First-principles data

compound  case  theory  remark  result
TiN(111) with 1 ML O on the next N sites, H on 1/3 of the O, and adsorbed SiH4  associative (non-dissociative) adsorption at 1.08 nm⁻²  r²SCAN+rVV10  an idealized termination  E_def,surf 0.00 eV; molecular deformation energy on adsorption 0.01 eV; interaction energy of the strained adsorbate and surface in the distortion/interaction analysis -0.32 eV; E_ads,nl (nonlocal dispersion part of the adsorption energy) -0.17 eV; adsorption ΔZPE 0.04 eV; highest harmonic wavenumber of the adsorbate 2243 1/cm
(3-aminopropyl)triethoxysilane adsorbed on Si(100)-(2×1), with one OH and one H on each dimer, and every OH on the same side of the row  associative (non-dissociative) adsorption at 0.42 nm⁻²  r²SCAN+rVV10  -  E_def,surf 0.36 eV; molecular deformation energy on adsorption 0.23 eV; interaction energy of the strained adsorbate and surface in the distortion/interaction analysis -1.99 eV; E_ads,nl (nonlocal dispersion part of the adsorption energy) -0.55 eV
acetic acid adsorbed on bare monoclinic HfO2(-111)  associative (non-dissociative) adsorption at 0.76 nm⁻²  r²SCAN+rVV10  at best metastable, as a reacted form is lower in r2SCAN+rVV10  E_def,surf 1.62 eV; molecular deformation energy on adsorption 2.70 eV; interaction energy of the strained adsorbate and surface in the distortion/interaction analysis -6.05 eV; E_ads,nl (nonlocal dispersion part of the adsorption energy) -0.38 eV
atomic Cl adsorbed on bare Au(111)  coverage 0.86 per nm²  r²SCAN+rVV10  the real surface's reconstruction is left out  E_def,surf 0.20 eV; interaction energy of the strained adsorbate and surface in the distortion/interaction analysis -2.89 eV; E_ads,nl (nonlocal dispersion part of the adsorption energy) -0.20 eV; adsorption ΔZPE 0.02 eV; highest harmonic wavenumber of the adsorbate 203 1/cm
BuPO3H2 adsorbed on Ru(0001), with a full layer of H in fcc hollows  associative (non-dissociative) adsorption at 0.63 nm⁻²  r²SCAN+rVV10  -  E_def,surf 0.06 eV; molecular deformation energy on adsorption 0.04 eV; interaction energy of the strained adsorbate and surface in the distortion/interaction analysis -0.93 eV; E_ads,nl (nonlocal dispersion part of the adsorption energy) -0.57 eV
BuPO3H2 adsorbed on amorphous SiO2 with 4.1 Si-CH3 per nm²  associative (non-dissociative) adsorption at 0.69 nm⁻²  r²SCAN+rVV10  one small patch, and a learned potential made the glass  E_def,surf 0.13 eV; molecular deformation energy on adsorption 0.04 eV; interaction energy of the strained adsorbate and surface in the distortion/interaction analysis -1.13 eV; E_ads,nl (nonlocal dispersion part of the adsorption energy) -0.47 eV
HF adsorbed on GaAs(100)-(2×2), ending in As-S pairs  associative (non-dissociative) adsorption at 0.78 nm⁻²  r²SCAN+rVV10  -  E_def,surf 0.02 eV; molecular deformation energy on adsorption 0.01 eV; interaction energy of the strained adsorbate and surface in the distortion/interaction analysis -0.42 eV; E_ads,nl (nonlocal dispersion part of the adsorption energy) -0.08 eV; adsorption ΔZPE 0.05 eV; highest harmonic wavenumber of the adsorbate 3570 1/cm
CO2/wz-ZnO(10-10), hydroxylated (terminal OH: 3.0 nm⁻², bridging OH: 3.0 nm⁻², H2O: 3.0 nm⁻²)  associative (non-dissociative) adsorption at 0.75 nm⁻²  r²SCAN+rVV10  at best metastable, as a reacted form is lower in r2SCAN+rVV10  E_def,surf 0.01 eV; molecular deformation energy on adsorption 0.00 eV; interaction energy of the strained adsorbate and surface in the distortion/interaction analysis -0.40 eV; E_ads,nl (nonlocal dispersion part of the adsorption energy) -0.17 eV; adsorption ΔZPE 0.02 eV; highest harmonic wavenumber of the adsorbate 2404 1/cm
Ti(OiPr)4 adsorbed on hydroxylated α-Al2O3(0001), with 15.3 bridging OH per nm²  coverage 0.73 per nm², intact  r²SCAN+rVV10  -  E_def,surf 0.29 eV; molecular deformation energy on adsorption 0.54 eV; interaction energy of the strained adsorbate and surface in the distortion/interaction analysis -2.49 eV; E_ads,nl (nonlocal dispersion part of the adsorption energy) -0.93 eV
BuNH2 adsorbed on β-Si3N4(0001) with 6.0 NH2 and 6.0 NH per nm²  associative (non-dissociative) adsorption at 0.67 nm⁻²  r²SCAN+rVV10  -  E_def,surf 0.01 eV; molecular deformation energy on adsorption 0.02 eV; interaction energy of the strained adsorbate and surface in the distortion/interaction analysis -0.55 eV; E_ads,nl (nonlocal dispersion part of the adsorption energy) -0.29 eV
Mo(NMe2)4 adsorbed on hydroxylated monoclinic ZrO2(-111), with 4.5 bridging OH per nm²  associative (non-dissociative) adsorption at 0.75 nm⁻²  r²SCAN+rVV10  a lower magnetic state wasn't used; at best metastable, as a reacted form is lower in r2SCAN+rVV10; a bond of the surface opens  E_def,surf 1.01 eV; molecular deformation energy on adsorption 2.68 eV; interaction energy of the strained adsorbate and surface in the distortion/interaction analysis -5.32 eV; E_ads,nl (nonlocal dispersion part of the adsorption energy) -1.05 eV
MgCp2 adsorbed on hydroxylated anatase TiO2(001), with 4.7 terminal OH per nm²  associative (non-dissociative) adsorption at 0.78 nm⁻²  r²SCAN+rVV10  partly dissociated, with a bond stretched by over 18%; the real surface's reconstruction is left out  E_def,surf 2.12 eV; molecular deformation energy on adsorption 1.40 eV; interaction energy of the strained adsorbate and surface in the distortion/interaction analysis -4.39 eV; E_ads,nl (nonlocal dispersion part of the adsorption energy) -0.58 eV
BuOH adsorbed on bare RuO2(110)  coverage 0.85 per nm², intact  r²SCAN+rVV10  the slab's magnetism is unchecked; the slab's magnetism is probably much exaggerated  E_def,surf 0.13 eV; molecular deformation energy on adsorption 0.19 eV; interaction energy of the strained adsorbate and surface in the distortion/interaction analysis -2.51 eV; E_ads,nl (nonlocal dispersion part of the adsorption energy) -0.55 eV
atomic O adsorbed on graphite(0001)  coverage 0.77 per nm²  r²SCAN+rVV10  -  E_def,surf 0.85 eV; interaction energy of the strained adsorbate and surface in the distortion/interaction analysis -2.59 eV; E_ads,nl (nonlocal dispersion part of the adsorption energy) -0.07 eV; adsorption ΔZPE 0.10 eV; highest harmonic wavenumber of the adsorbate 767 1/cm
CF2 adsorbed on bare NiSi(010), in the setting Pnma, whose b is the shortest axis  coverage 0.89 per nm², intact  r²SCAN+rVV10  the thin slab distorts; the surface is metastable, as it has a lower form; at best metastable, as a reacted form is lower in r2SCAN+rVV10; a bond of the surface opens  E_def,surf 0.25 eV; molecular deformation energy on adsorption 0.26 eV; interaction energy of the strained adsorbate and surface in the distortion/interaction analysis -3.29 eV; E_ads,nl (nonlocal dispersion part of the adsorption energy) -0.21 eV; adsorption ΔZPE 0.07 eV; highest harmonic wavenumber of the adsorbate 1069 1/cm
EtSH adsorbed on amorphous Si2N2O with 1.7 NH2, 3.4 OH and 3.4 NH per nm²  coverage 0.85 per nm², intact  r²SCAN+rVV10  one small patch, and a learned potential made the glass; the surface is metastable, as it has a lower form  E_def,surf 0.04 eV; molecular deformation energy on adsorption 0.00 eV; interaction energy of the strained adsorbate and surface in the distortion/interaction analysis -0.59 eV; E_ads,nl (nonlocal dispersion part of the adsorption energy) -0.26 eV
atomic F adsorbed on AlN(10-10), with one NH2 on each top Al and one H on each top N  coverage 1.08 per nm²  r²SCAN+rVV10  -  E_def,surf 3.87 eV; interaction energy of the strained adsorbate and surface in the distortion/interaction analysis -6.53 eV; E_ads,nl (nonlocal dispersion part of the adsorption energy) -0.09 eV; adsorption ΔZPE 0.06 eV; highest harmonic wavenumber of the adsorbate 642 1/cm
CF2 adsorbed on a freestanding MoS2 monolayer with one S vacancy per 16 top-layer S sites  associative (non-dissociative) adsorption at 0.72 nm⁻²  r²SCAN+rVV10  -  E_def,surf 0.60 eV; molecular deformation energy on adsorption 0.34 eV; interaction energy of the strained adsorbate and surface in the distortion/interaction analysis -2.73 eV; E_ads,nl (nonlocal dispersion part of the adsorption energy) -0.31 eV; adsorption ΔZPE 0.09 eV; highest harmonic wavenumber of the adsorbate 1059 1/cm